First-principles data

formula; space group; case; functional; remark; result; observed
Cu3AgPO2; P1; -; r²SCAN+rVV10; -; formation enthalpy -0.80 eV/atom; -
Cs3Cd2VSe6 (cesium cadmium vanadium selenide); C2/c, monoclinic; -; DFT-r2SCAN; -; formation enthalpy -1.08 eV/atom; -
La2HfO5 (lanthanum hafnium oxide); C2/c, monoclinic; -; DFT-r2SCAN; -; atomic volume 14.2 A^3/atom; -
intermetallic Cu2NiIn; C2/m, monoclinic; spin-unpolarized; DFT-r2SCAN; -; theoretical band gap Eg 0.00 eV; -
CaCu4O3 (calcium copper oxide); P-1, triclinic; -; DFT-r2SCAN; -; atomic volume 13.3 A^3/atom; -
Nb2Fe2Lu2Sr3As2N6S; I4mm, tetragonal; -; r²SCAN+DMFT at 600 K with a fixed double counting, paramagnetic; -; "charge gap of the paramagnetic DMFT solution 0.0 eV; maximum root-mean-square z component of the instantaneous local moment in DMFT 2.12 μB; largest long-time local moment (z component, paramagnetic DMFT) 1.04 μB"; -
intermetallic Ni2Pd4Ag; I4/mmm, tetragonal; (107) face; DFT-r2SCAN; -; workfunction 4.74 eV; -
Sc5C3As; C2/m; -; DFT-r2SCAN; -; atomic volume 15.5 A^3/atom; -
NiSn2Te3 (nickel tin telluride); P63/mmc, hexagonal; -; r²SCAN+rVV10; -; atomic volume 29.8 A^3/atom; -
MgScAlO4 (magnesium scandium aluminum oxide); R3m, rhombohedral; -; DFT-r2SCAN; -; theoretical band gap Eg 5.07 eV; -
intermetallic Mn2CuAl3; P4/mmm, tetragonal; -; DFT-r2SCAN; -; "largest site-resolved magnetic moment 3.11 μB; net magnetization 0.00 T; absolute DOS spin polarization at EF 0.00 %; magnetic energy difference ΔE = E_other − EFM (lowest-energy other order) -26 meV per magnetic atom"; -
BaNi2TiO6 (barium nickel titanium oxide); P1, triclinic; -; r²SCAN+U; -; magnetic moment 0.15 μB/atom; -
MgSiO3 ilmenite; -; -; DD-r²SCANH; -; theoretical band gap Eg 10.26 eV; MgSiO3 (enstatite, Pbca): band gap 8.8 eV (300 K, normal-incidence specular reflectance)
pyrochlore Zr2Bi2O7; -; -; G₀W₀@r²SCAN (with r²SCAN's spin-orbit coupling added); -; "theoretical G0W0+SOC direct band gap 3.69 eV; theoretical energy difference between the lowest direct and fundamental quasiparticle gaps (G₀W₀ including spin–orbit coupling) 0.04 eV"; -
Sc4C3 (scandium carbide); I-43d, cubic; (211) face; r²SCAN+rVV10; may be polar; surface energy per unit area 2.17 J m-2; -
intermetallic Hf2TiNi9; R-3m, rhombohedral; -; DFT-r2SCAN; -; atomic volume 12.2 A^3/atom; -
Cr2MnAs2 (chromium manganese arsenide); Imm2, orthorhombic; -; r²SCAN+rVV10; -; formation enthalpy -0.26 eV/atom; -
intermetallic Co3Rh5; Amm2, orthorhombic; -; DFT-r2SCAN; -; formation enthalpy 0.01 eV/atom; -
Ni2ScNbO6 (nickel scandium niobium oxide); P-1, triclinic; -; r²SCAN+U; -; magnetic moment 0.00 μB/atom; -
AuInTe2; I-42d; -; r²SCAN+rVV10; -; incompressibility 52 GPa; -
NbCo3P2 (niobium cobalt phosphide); P21/m, monoclinic; -; r²SCAN+rVV10; the magnetic order is undecided; "largest site-resolved magnetic moment 1.32 μB; net magnetization 0.27 T; absolute DOS spin polarization at EF 70 %; magnetic energy difference ΔE = E_other − EFM (lowest-energy other order) 2 meV per magnetic atom"; -
K9Co7O16 (potassium cobalt oxide); P2, monoclinic; -; r²SCAN+U; -; theoretical band gap Eg 1.13 eV; -
Tc4Ti4Sr7BaO24; Pmmm, orthorhombic; (110) face; DFT-r2SCAN; -; surface energy per unit area 1.29 J m-2; -
ZnInHfN3 (zinc indium hafnium nitride); P3m1, trigonal; -; DFT-r2SCAN; -; magnetic moment 0.00 μB/atom; -